DFT results

crystal	space group	system	method	minimum N–Y interatomic distance in charge state -1 [angstrom]	off-center distance of the N dopant, charge state -1 [angstrom]
cubic yttrium(III) oxide	Ia3̄	nitrogen substitutional on oxygen	DD-RSH-CAM	2.21	0.03